Simulation summary

- CuO₁₂P₃V₂ (C2, No. 5): r²SCAN+U Fermi-level density of states 0.23 per eV per atom
- AlCrMnW (F4̄3m, No. 216): r2SCAN meta-GGA Fermi-level density of states 0.74 per eV per atom
- AlAu₃La₂Zn₄ (P4̄m2, No. 115): r2SCAN meta-GGA Fermi-level density of states 0.60 per eV per atom
- CCr₂Ga (R3m, No. 160): r2SCAN meta-GGA Fermi-level density of states 0.45 per eV per atom